DFT results

[HSE06] (10-10)-oriented ZrRhAs surface (space group P-62m), 5.7 Å film (remark: doubtful: the cells may differ in a second way, such as a distortion that only some of them made, so their differences needn't come from the stated change): D(E) averaged from about 0.2 eV below to about 0.2 eV above E_F = 0.620 states/eV per atom
[r²SCAN] MoRh2Cu (space group I4/mmm): D(E) averaged from about 0.2 eV below to about 0.2 eV above E_F = 0.520 states/eV per atom, Fermi-surface average of v_F = 5.078 10⁵ m/s
[r²SCAN+SOC] (001)-oriented BaPtAl2 surface (space group Cmcm), 7.3 Å film (remark: doubtful): D(E) averaged from about 0.2 eV below to about 0.2 eV above E_F = 0.662 states/eV per atom
[v2-sregTM] (110)-oriented TaIrSi surface (space group Pnma), 9.7 Å film: D(E) averaged from about 0.2 eV below to about 0.2 eV above E_F = 0.575 states/eV per atom
[GGA-PBEsol] (110)-oriented Ta5Mo3 surface (space group P4/mmm), 9.1 Å film: D(E) averaged from about 0.2 eV below to about 0.2 eV above E_F = 0.857 states/eV per atom
[GGA-PBEsol] Co4Pt4Ni (space group I4/mmm): D(E) averaged from about 0.2 eV below to about 0.2 eV above E_F = 0.964 states/eV per atom, spin polarization near E_F = -40.48 %, arithmetic mean of the Voigt and Reuss shear moduli = 105.0 GPa, Young's modulus (Voigt–Reuss–Hill average) = 276.6 GPa, single-crystal elastic constant C11 = 414.3 GPa, single-crystal elastic constant C12 = 145.9 GPa
[r²SCAN] Fe2CoPt (space group I-4m2): D(E) averaged from about 0.2 eV below to about 0.2 eV above E_F = 0.800 states/eV per atom, Fermi-surface average of v_F = 3.214 10⁵ m/s, spin polarization near E_F = -66.53 %, single-crystal elastic constant C11 = 101.3 GPa, single-crystal elastic constant C12 = 364.3 GPa, single-crystal elastic constant C13 = 146.8 GPa
[r²SCAN] VNiGa (space group P63/mmc), (10-10) surface, 10.7 Å film: D(E) averaged from about 0.2 eV below to about 0.2 eV above E_F = 0.900 states/eV per atom
[rVV10+SOC] MnS2 (space group R-3m): D(E) averaged from about 0.2 eV below to about 0.2 eV above E_F = 0.288 states/eV per atom, max. atomic spin moment m_s = 2.857 μB, largest magnitude of the atomic orbital moment μ_L = 0.001 μB; vs measured: MnS2 (Pa-3): ordered moment = 5 μB (for Mn, 4.2 K)
[HSE06] Ti5Rh4Pd (space group P4/mmm): D(E) averaged from about 0.2 eV below to about 0.2 eV above E_F = 0.671 states/eV per atom
[HSE12s] Ti3RuZn2, (101) slab, about 9 Å thick ({310} on the underlying cubic axes), with Zr for the outermost Ti: D(E) averaged from about 0.2 eV below to about 0.2 eV above E_F = 0.368 states/eV per atom, spin polarization near E_F = -46.02 %
[WC] (010)-oriented TaW3 surface (space group Immm), 4.5 Å film: D(E) averaged from about 0.2 eV below to about 0.2 eV above E_F = 1.201 states/eV per atom
[r²SCAN] Cr3Rh4 (space group C2/m): D(E) averaged from about 0.2 eV below to about 0.2 eV above E_F = 1.087 states/eV per atom
[GGA-PBEsol] (101)-oriented MnRh5In4 surface (space group P4/mmm), 12.4 Å film: D(E) averaged from about 0.2 eV below to about 0.2 eV above E_F = 0.551 states/eV per atom, spin polarization near E_F = 12.39 %, max. atomic spin moment m_s = 3.723 μB
[PBEsol+U+SOC] HoCuAs2 (space group P4/nmm): D(E) averaged from about 0.2 eV below to about 0.2 eV above E_F = 0.247 states/eV per atom, max. atomic spin moment m_s = 3.835 μB, largest magnitude of the atomic orbital moment μ_L = 3.316 μB
[v2-sregTM] (10-10)-oriented HfAuAl surface (space group P-62m), 17.5 Å film: D(E) averaged from about 0.2 eV below to about 0.2 eV above E_F = 0.535 states/eV per atom
[MS-B86bl] Co2Al3 (space group R-3m), (10-11) surface, 9.4 Å film: D(E) averaged from about 0.2 eV below to about 0.2 eV above E_F = 0.443 states/eV per atom, spin polarization near E_F = 7.20 %, max. atomic spin moment m_s = 1.726 μB
[WC] (10-11)-oriented WPd4 surface (space group R-3m), 9.5 Å film: D(E) averaged from about 0.2 eV below to about 0.2 eV above E_F = 1.279 states/eV per atom
[r²SCAN] WIr3Co2, (110) slab, about 8 Å thick (on the ordered crystal's own axes), with Ni for the outermost Co: D(E) averaged from about 0.2 eV below to about 0.2 eV above E_F = 1.051 states/eV per atom, spin polarization near E_F = -25.34 %, max. atomic spin moment m_s = 1.753 μB
[BEEF-vdW] (11-20)-oriented Hf4C2AsS surface (space group P-6m2), 5.0 Å film: D(E) averaged from about 0.2 eV below to about 0.2 eV above E_F = 0.553 states/eV per atom
[GGA-PBEsol] YbPdBi (space group F-43m), (110) surface, 11.7 Å film (remark: doubtful): D(E) averaged from about 0.2 eV below to about 0.2 eV above E_F = 5.985 states/eV per atom
[r²SCAN] MgTi2Mo, (110) slab, about 9 Å thick (on the ordered crystal's own axes): D(E) averaged from about 0.2 eV below to about 0.2 eV above E_F = 1.154 states/eV per atom
[GGA-PBEsol] Hf2NiGe2 (space group C2/m): D(E) averaged from about 0.2 eV below to about 0.2 eV above E_F = 0.503 states/eV per atom
[GGA-PBEsol] (100)-oriented La6ZnGa5 surface (space group Immm), 7.9 Å film: D(E) averaged from about 0.2 eV below to about 0.2 eV above E_F = 1.266 states/eV per atom